Computed values

According to PBEsol, Au2C3SeS2 [P-1] (remark: doubtful: the cell and its end members may not have kept one structure) has a formation energy referenced to the P-1 phases of Au2C3S3 and Au2C3Se3 of -0.091 meV/atom.